DFT results

Compound & Space group & Functional & Result & measured \\
\hline
artroeite (PbAl(OH)₂F₃) & - & r2SCAN+rVV10 & density ρ 5.58 g/cm3; E_hull (compound itself excluded from the hull) -14 meV/atom; cohesive energy per atom 4.67 eV/atom & density = 5.36 g/cm³ (artroeite, single crystal, specific gravity) \\
GaHfF₇ & Cmme & DFT-r2SCAN & net spin moment 0.00 Bohr magnetons per atom & - \\
Na₂ZnSiTe₄ & C2 & r2SCAN+rVV10 & calculated direct gap Eg^dir 2.13 eV & - \\
Rb2HfAs2 & Ibam & r2SCAN+rVV10 & average volume per atom 35.6 Å^3/atom & - \\
Hg4ZrCl5 & Amm2 & r2SCAN+rVV10 & calculated band-gap energy 0.00 eV & - \\
KNaTa2O6 & R3m & DFT-r2SCAN & density ρ 6.90 g/cm3; E_hull (compound itself excluded from the hull) 14 meV/atom; cohesive energy per atom 6.39 eV/atom & - \\
MgHfCdB₃ & P3̄m1 & DFT-r2SCAN & density ρ 7.63 g/cm3; E_hull (compound itself excluded from the hull) 30 meV/atom; cohesive energy per atom 5.19 eV/atom; DOS(EF) 0.16 per eV per atom & - \\
Rb2Cd2Si2O7 & P-31m & DFT-r2SCAN & net spin moment 0.00 Bohr magnetons per atom & - \\